Simulation summary

At the r2SCAN and r2SCAN+rVV10 level, MgAl2Se4 [I-42m] shows a maximum Pockels coefficient r_max of 0.81 pm/V, a maximum n³r of 9.11 pm/V and a maximum electro-optic figure of merit n³r/ε (ε along the field) of 1.26 pm/V.